Simulation summary

Compound; Symmetry; System; Theory; Remark; Effective mass of electrons [m_e]; measured
SbAs5S3Se6; Cm; -; r²SCAN+D3(BJ); -; 0.18; -
NaCdI3; R-3; +2% biaxial strain in the (0001) plane, other dimensions held; PBEsol+D3(BJ); -; 0.27; -
monoclinic YAgSe2; C2/m, #12; ε_biax = +3% in the (100) plane; PBEsol; doubtful; 0.19; -
rhombohedral IGZO; R3m, #160; ε_biax = -3% in the (11-20) plane; r2SCAN; -; 0.23; unstrained InGaZnO4 (amorphous): electron mass 0.34 m_e
SiN2; Pa-3; -1.2% biaxial strain in the (001) plane; HSE06; -; 0.63; -
C18H12Br4; P-1; +1.2% biaxial strain in the (001) plane; rVV10; doubtful; 0.71; -
monoclinic hexachlorobenzene; P2_1/c, #14; -; r²SCAN+D3(BJ); -; 0.82; -
orthorhombic CH4N2Se; P2_12_12, #18; -; N12; -; 1.40; -
triclinic ordered Mg0.2Cd0.4Zn0.4O; P1, #1; under biaxial strain of -3% in the (001) plane, other dimensions fixed; r2SCAN; -; 0.20; -
monoclinic ordered Sn0.5Ge2Si0.5N4; Pm, #6; +1.8% shear, axes [100] and [010]; PBEsol; -; 0.26; -
Al6MoO12; R-3; -; PBEsol; doubtful; 6.16; -
CdHgZn2S4; Ama2; -; PBEsol; -; 0.11; -
cubic Li6PO5I; F-43m, #216; under biaxial strain of +3% in the (001) plane, other dimensions fixed; HSE06; -; 0.50; -
Na2CN2; C2/m; -1% biaxial strain in the (001) plane; TASK; -; 0.64; -
WSe2; P-6m2; at 4 GPa; AK13; -; 0.62; -
tetragonal Li2MnSnSe4; I-4, #82; -; PBEsol; -; 0.89; -